First-principles data

We ran r2SCAN+rVV10 on a single Ag adatom on bare RuO2(110) (remark: this method missed its lab check on barriers; the slab's magnetism may be an artefact) and found that its hopping diffusion barrier in the easiest direction is 0.082 eV. When an O atom (bonded to 2 Ga and 1 Zn at 1.83 to 1.94 Å) in amorphous In-Ga-Zn oxide (In:Ga:Zn = 1:3:6) (defect-free, quenched sample 7) is calculated with HSE06 on r2SCAN geometries (remark: such values missed their lab check; a learned potential made the glass), the quadrupole coupling C_Q of ¹⁷O is 5.84 MHz. When an ordered monolayer of the thiol C18H38S (R-SH → RS* + H*, R = octadecyl, H* on a surface anion) on bare α-Al2O3(1-102) slab is calculated with BEEF-vdW on rev-vdW-DF2 geometries (remark: not checked against measurements; a small difference, which magnifies errors), the reaction energy per added molecule (on going from 2.74 to 4.11 per nm², negative if favourable) is -2.0 eV. We ran ωB97X-D3(BJ) on the gas-phase protolysis W((CH3)3CN)2(N(CH3)2)2 + HI → W((CH3)3CN)2(N(CH3)2)I + HN(CH3)2 and found that its reaction entropy at 298 K and 1 bar is 21.7 J/(mol K) and its zero-point contribution to the reaction enthalpy is 17.2 kJ/mol.